compound & symmetry & case & theory & result & lab value \\
\hline
NaVO3 (sodium trioxovanadate(V)) & #9 & - & DFT (r2SCAN) & density ρ 3.70 g cm⁻³; energy relative to competing phases 62 meV/atom; cohesive energy Ec 5.28 eV atom⁻¹ & NaVO3 (β, metamunirite, Pnma): density 2.92 g/cm³ (calculated from unit cell, X-ray) \\
Sc2TiB5(010) surface & #63 & - & DFT (r2SCAN) & work function φ 3.23 eV & - \\
Ca2HfSnO6 & #146 & - & DFT (r2SCAN) & enthalpy of formation -3.04 eV atom⁻¹ & - \\
Nb5C4O & #166 & - & DFT (r2SCAN) & shear modulus μ 124 GPa; tensile modulus 324 GPa & - \\
WRh2 & #63 & - & DFT (PBEsol) & theoretical band gap Eg 0.00 eV & - \\
β-lead monoxide & - & gap: G0W0, wavelength: 248, period: 100, width: 30, height: 150 & r2SCAN with the gap of G0W0@r2SCAN, with independent particles & refractive index n of the film at 248 nm 3.03; Im(ñ) of the film at 248 nm 1.32 & - \\
skutterudite Sn3Ir2Te3 & R-3 & - & DFT (r2SCAN) & magnetization M 0.00 μ_B/atom & - \\
GaHfNbO6 & Pna21 & - & Meep, on r2SCAN with the gap of HSE06 & polarization extinction ratio (PER) of the wire grid at 193 nm 37.4 dB; optical transmission through the wire-grid polarizer (WGP) at 193 nm 21 % & - \\
Ti3Ta6O14 & #2 & - & r2SCAN+U & density ρ 8.63 g cm⁻³; energy relative to competing phases 135 meV/atom; density of states at the Fermi energy 0.12 per eV per atom & - \\
Be2ScTaO6 & R-3 & - & DFT (r2SCAN) & bulk modulus 205 GPa & - \\
Ti2Nb3Co4CuGe5 & #5 & - & DFT (r2SCAN) & enthalpy of formation -0.50 eV atom⁻¹ & - \\
WO3 (tungstic oxide) & #161 & (11-20) face & DFT (r2SCAN) & surface energy 0.94 J/m² & - \\
WSe2 & P-6m2 & - & r2SCAN+rVV10 & bulk modulus 51 GPa & WSe2 (P63/mmc): bulk modulus 72 GPa \\
Pt3Te26 & #12 & - & r2SCAN+rVV10 & density ρ 6.95 g cm⁻³; energy relative to competing phases 104 meV/atom; cohesive energy Ec 2.88 eV atom⁻¹; density of states at the Fermi energy 0.47 per eV per atom & - \\
Mg(BF4)2 (magnesium tetrafluoroborate) & #164 & - & hybrid DFT (HSE06) & theoretical smallest valence-to-conduction band separation at the same k-point 10.82 eV & - \\
FeInGa2 & #14 & temperature: 300, bands: hse06, carriers: holes, doping: 19 & r2SCAN's bands fitted to HSE06's (with spin-orbit coupling) & E_CBM − E_VBM of the bands used (HSE06+SOC) 0.81 eV & - \\